Formula, Symmetry, System, Theory, Calculated minimum direct band gap [eV], measured
CdZnS2, "P3m1, no. 156", -, GW (G0W0@PBE), 2.420, -
cubic potassium antimonide, "Fm-3m, no. 225", -, r2SCAN, 1.327, "band gap 1.4 eV (cubic, p-type)"
CaZn2P2, "P-3m1, no. 164", -1% uniaxial deformation along [0001], BLYP, 0.799, -
KLuS2, R-3m, -, HSE06@PBE, 4.256, -
3C-silicon carbide, -, -0.8% uniaxial deformation along [110], PBEsol, 4.385, "unstrained SiC (3C, F-43m): smallest direct gap 6.0 eV (298 K)"
marcasite-type iron diselenide, "Pnnm, no. 58", "+2% strain along [001], no Poisson relaxation", GW (G0W0@PBE), 0.811, -
cubic boron arsenide, -, +1.5% uniaxial deformation along [111], LDA, 3.119, "unstrained BAs (F-43m): smallest direct gap 4.12 eV (298 K, ellipsometry)"
antifluorite sodium telluride, -, -, PBE0@PBE, 3.494, -
zinc-blende AlAs, F-43m, -0.5% uniaxial strain along [001], LDA, 1.760, "unstrained AlAs (zincblende, F-43m): smallest direct gap 3.0 eV"
brucite (MgH2O2), -, +3% (0001) biaxial strain, PBE+D3, 4.341, -
2H-tin disulfide, "P-3m1, no. 164", 0.5 GPa, HSE06, 2.632, "SnS2 (CdI2 type, P-3m1) at ambient pressure: smallest direct gap 2.88 eV (single crystal, forbidden direct transitions, optical absorption)"
AlBP2, "R3m, no. 160", -, PBE0@PBE, 3.029, -
GaAs (gallium arsenide), -, +1.5% (001) biaxial strain, PBEsol, 0.185, "unstrained GaAs (sphalerite, F-43m): band gap 1.43 eV (at Γ)"
CsAu3Te2, P-3m1, -, GW (G0W0@PBE), 2.983, -
HfPdSi, F-43m, -, HSE06, 2.042, -
SiGe, "P-6m2, no. 187", -, WC, 0.430, -